1. GaN(10-10) with a single OH on each outermost Ga and a single H on each outermost N, recoil ejection of OH from the surface, kick along the outward normal to the group OH as a whole, which has 1 O-Ga bond to the surface and whose O lies 0.48 Å below the highest atom, 0.99 nm² cell at 0 K: r²SCAN length of its O-Ga bond to the surface (before the kick) 1.83 Å, O-H bond length within the group (before the kick) 0.97 Å, total Bader charge of the group (before the kick) -0.66 e, Bader charge of the kicked O (before the kick) -1.31 e, mean Bader charge of the Ga bonded to it (before the kick) 1.69 e